Simulation summary

Al$_3$O$_3$N [No. 166] | Boltzmann equation in the hybrid HSE06 | wave-like tunneling fraction of κ$_L$ at 300 K from the Boltzmann transport equation with HSE06 1.64 % | max-to-min anisotropy ratio of the phonon thermal conductivity at 300 K from HSE06 BTE calculations 1.10 | lowest principal lattice thermal conductivity (LTC) at 300 K from an HSE06 phonon BTE calculation 40.28 W/mK | average phonon linewidth as a percentage of frequency at 300 K from a BTE calculation at the HSE06 level 0.67 % | mean phonon thermal conductivity at 300 K from Boltzmann transport with the HSE06 hybrid functional 41.63 W/mK | average lattice thermal conductivity at 300 K for a grain size of 20 nm (HSE06) 10.9 W/mK
Al$_3$AgAs$_2$Te$_2$ [No. 115] | Boltzmann equation in the hybrid HSE06 | wave-like tunneling fraction of κ$_L$ at 300 K from the Boltzmann transport equation with HSE06 2.64 % | max-to-min anisotropy ratio of the phonon thermal conductivity at 300 K from HSE06 BTE calculations 2.91 | lowest principal lattice thermal conductivity (LTC) at 300 K from an HSE06 phonon BTE calculation 1.48 W/mK | average phonon linewidth as a percentage of frequency at 300 K from a BTE calculation at the HSE06 level 1.70 % | mean phonon thermal conductivity at 300 K from Boltzmann transport with the HSE06 hybrid functional 3.37 W/mK | average lattice thermal conductivity at 300 K for a grain size of 20 nm (HSE06) 1.57 W/mK
melilite-type Be$_2$Y$_2$GeO$_7$ | Boltzmann equation in the hybrid HSE06 | wave-like tunneling fraction of κ$_L$ at 300 K from the Boltzmann transport equation with HSE06 12.00 % | HSE06 average phonon linewidth-to-frequency ratio at 300 K 2.4 % | mean phonon thermal conductivity at 300 K from Boltzmann transport with the HSE06 hybrid functional 4.69 W/mK
bismuth orthoborate [No. 14] | Boltzmann equation in the hybrid HSE06 | wave-like tunneling fraction of κ$_L$ at 300 K from the Boltzmann transport equation with HSE06 17.69 % | max-to-min anisotropy ratio of the phonon thermal conductivity at 300 K from HSE06 BTE calculations 1.39 | lowest principal lattice thermal conductivity (LTC) at 300 K from an HSE06 phonon BTE calculation 1.69 W/mK | HSE06 average phonon linewidth-to-frequency ratio at 300 K 3.3 % | directionally averaged HSE06 κ$_L$ at 300 K 1.99 W/mK
Ga$_2$SrTe$_4$ [No. 66] | Boltzmann equation in the hybrid HSE06 | wave-like tunneling fraction of κ$_L$ at 300 K from the Boltzmann transport equation with HSE06 5.98 % | max-to-min anisotropy ratio of the phonon thermal conductivity at 300 K from HSE06 BTE calculations 2.11 | lowest principal lattice thermal conductivity (LTC) at 300 K from an HSE06 phonon BTE calculation 1.01 W/mK | average phonon linewidth as a percentage of frequency at 300 K from a BTE calculation at the HSE06 level 1.75 % | directionally averaged HSE06 κ$_L$ at 300 K 1.38 W/mK
scheelite zirconium germanate | Boltzmann equation in the hybrid HSE06 | wave-like tunneling fraction of κ$_L$ at 300 K from the Boltzmann transport equation with HSE06 3.03 % | max-to-min anisotropy ratio of the phonon thermal conductivity at 300 K from HSE06 BTE calculations 1.62 | lowest principal lattice thermal conductivity (LTC) at 300 K from an HSE06 phonon BTE calculation 9.23 W/mK | HSE06 average phonon linewidth-to-frequency ratio at 300 K 1.1 % | directionally averaged HSE06 κ$_L$ at 300 K 13.07 W/mK
Rh$_2$BaSi$_9$ [No. 15] | Boltzmann equation in the hybrid HSE06 | wave-like tunneling fraction of κ$_L$ at 300 K from the Boltzmann transport equation with HSE06 3.44 % | average phonon linewidth as a percentage of frequency at 300 K from a BTE calculation at the HSE06 level 0.78 %
Ho4Zr3O12 [P-1] | Boltzmann equation in the hybrid HSE06 | wave-like tunneling fraction of κ$_L$ at 300 K from the Boltzmann transport equation with HSE06 8.48 % | lattice thermal conductivity anisotropy κ$_{max}$/κ$_{min}$ at 300 K (HSE06) 1.37 | phonon thermal conductivity κ$_{ph}$ at 300 K in the direction of poorest heat conduction, calculated with HSE06 4.85 W/mK | HSE06 average phonon linewidth-to-frequency ratio at 300 K 2.2 % | mean phonon thermal conductivity at 300 K from Boltzmann transport with the HSE06 hybrid functional 5.76 W/mK